Simulation summary

We ran rev-vdW-DF2 on the dissociation step *RuCl(CO)2 → *RuCl(CO) + *CO on the (0001) facet of Ru (remark: this method puts whole depositions too far uphill) and found that its reaction energy with each species adsorbed separately is -0.45 eV.
We ran r2SCAN+rVV10//rev-vdW-DF2 on the surface reaction C5H5* → cyclo[CCHCHCHCH]* + H* over Mo(111) (remark: not checked against measurements) and found that its reaction energy with each species adsorbed separately is -0.14 eV.
We ran rev-vdW-DF2//r2SCAN+rVV10 on the reaction O-H* + (O)2HfCl2* → (O)3HfCl* + HCl (later ligand exchange; following O-H* + HfCl4 → O-HfCl3* + HCl and then O-H* + O-HfCl3* → (O)2HfCl2* + HCl; the grafted Hf is bonded to two O and one OH of the surface) on amorphous SiO2 with 4.1 OH/nm² (lateral cell area of 1.45 nm²) (remark: not checked against measurements; one patch of a glass that a learned potential made) and found that its reaction energy with products at infinite separation is 1.17 eV, its reaction energy with products still adsorbed is 0.59 eV and its desorption energy of the gaseous product is 0.58 eV.